| Formula | Space group | Case | measured | Theory | Remark | Result |
|---|---|---|---|---|---|---|
| UPdSn | P63/mmc | - | a = 4.608, c = 7.31 Å (CaIn2 type, X-ray diffraction) | PBEsol | - | lattice constant a 4.914 Å; lattice constant c 5.670 Å; density 12.97 g/cm³; mean distance to the nearest neighbour 2.835 Å; shortest distance from Pd to another atom 2.835 Å |
| hafnium zirconium titanium oxide (HfZrTi2O8) | P422 | - | - | LAK | doubtful: it includes the strain energy of another functional's geometry | formation energy -3.6 eV/atom |
| Mo-W-Pd-Pt compound Mo2W2PdPt7 | Pmm2 | biaxially strained by +0.75% in the (001) plane | - | BEEF-vdW | - | density of states within about 0.4 eV of the Fermi level 0.588 states/eV per atom |
| strontium indium oxide (Sr3In2O6) | I4/mmm | - | - | HSE06 | - | calculated band gap 2.2 eV |